First-principles data

r2SCAN+rVV10 gives ordered In0.5Ga0.5S in R3m a hole effective mass in the heaviest direction of 2.49 m_e, a VB1–VB2 splitting at the VBM of 1.05 eV, a minimum energy separation to the next conduction band for states near the CBM of 1.82 eV, a smallest separation ΔE_min to the next band for near-edge hole states of 0.95 eV and an avg. intralayer electron eff. mass of 0.20 m_e.
r2SCAN+rVV10 gives ZnGeSbP in Cc a hole effective mass in the heaviest direction of 0.39 m_e, a VB1–VB2 splitting at the VBM of 0.15 eV, a minimum energy separation to the next conduction band for states near the CBM of 0.00 eV, a smallest separation ΔE_min to the next band for near-edge hole states of 0.10 eV, an energy separation between the CBM and the opposite-spin conduction band edge of 0.00 eV and a splitting between the spin-up and spin-down valence band maxima of 0.00 eV.
DFT (r2SCAN) predicts that AuCsO2 in Cmcm has a hole effective mass in the heaviest direction of 27.03 m_e, a VB1–VB2 splitting at the VBM of 0.21 eV, a minimum energy separation to the next conduction band for states near the CBM of 0.00 eV, a smallest separation ΔE_min to the next band for near-edge hole states of 0.00 eV, an energy separation between the CBM and the opposite-spin conduction band edge of 0.00 eV and a splitting between the spin-up and spin-down valence band maxima of 0.00 eV.
r2SCAN+rVV10 predicts that CuSi2P3 in Cc has a hole effective mass in the heaviest direction of 6.75 m_e, a VB1–VB2 splitting at the VBM of 0.92 eV, a minimum energy separation to the next conduction band for states near the CBM of 0.65 eV, a smallest separation ΔE_min to the next band for near-edge hole states of 0.20 eV, a mean effective mass m* of the heavier charge carrier of 0.54 m_e and an electron–hole directional contrast of 15.5.